{"formula": "Ti diffusion in bulk hcp Ru", "xc": "r²SCAN", "remark": "this method missed its lab check", "migration barrier of the pair of substitutional Ti and a vacancy on Ru sites [eV]": 2.29}